compound; symmetry; system; theory; surface energy per unit area [J/m²]
Ni3 Pd7(11-2) surface; C2/m; terminated by Ni3 Pd7 over Ni3 Pd7; r2SCAN; 1.51